First-principles data

When Mn₂HgSeTe₂ (Cm, no. 8) is calculated with r2SCAN+rVV10 (remark: not the ground state), the net spin moment is 1.67 μB per atom.
When ordered YHf₀.₇₅Zr₀.₂₅Bi (C2/m, no. 12) is calculated with HSE06, the DOS within ~0.4 eV of EF is 0.758 states/eV per atom.
When Nb3W2Mo4 (P-3m1) is calculated with SCAN (remark: doubtful), the DOS within ~0.2 eV of EF is 0.540 states/eV per atom.
We ran OFR2 on Na₂LaBiTe₂S₂ (P2/m, no. 10) (remark: doubtful: the cell and its end members may not have kept one structure) and found that its enthalpy of mixing ΔH_mix from the P2/m end members Na₂LaBiTe₄ and Na₂LaBiS₄ is 30.66 meV/atom.